Calculated properties

At the r2SCAN level, SrMgSi in Pnma shows an electron effective mass m* of 0.33 m_e.
According to r2SCAN, WNbHSe4 in No. 187 has an electron effective mass m* of 0.67 m_e.
At the r2SCAN level, CdCs2O2 in No. 139 shows an electron effective mass m* of 0.71 m_e.
At the r2SCAN level, YNaGeS4 in No. 4 shows an electron effective mass m* of 1.62 m_e.
According to r²SCAN+rVV10, In2AgSe3I in No. 1 has an electron effective mass m* of 0.19 m_e.
At the r²SCAN+rVV10 level, β-MnS shows an electron effective mass m* of 1.12 m_e.
According to r²SCAN+rVV10, α-SnSe has an electron effective mass m* of 0.16 m_e.
At the r²SCAN+rVV10 level, HfCu3LiTe4 in No. 215 shows an electron effective mass m* of 0.92 m_e.
At the r²SCAN+rVV10 level, hexagonal BiRb3 in No. 194 shows an electron effective mass m* of 0.11 m_e.
According to r2SCAN, TlPb2Nb3O10 in P3m1 has an electron effective mass m* of 0.84 m_e.
At the r2SCAN level, rock-salt CdS in Fm-3m shows an electron effective mass m* of 0.23 m_e. Experimentally, CdS (P63mc) has an electron mass of 0.2 m_e (300 K).
At the r²SCAN+rVV10 level, MnLiSb in No. 186 shows an electron effective mass m* of 0.69 m_e.